{"formula": "amorphous gallium-zinc oxide (1:5 Ga:Zn)", "case": "Zn atom (bonded to 3 O and 1 H; to 4 O without the defect; 1.70 Å from the defect) at interstitial H (charge -1; as H on metal; nearest metals Zn at 1.6 Å, Zn at 1.7 Å, Zn at 2.4 Å, Zn at 2.4 Å and Zn at 3.0 Å)", "xc": "LAK on r2SCAN geometries", "remark": "such values missed their lab check; a learned potential made the glass; usually not the lowest form at this charge", "QCC C_Q for Zn-67 [MHz]": 13.6}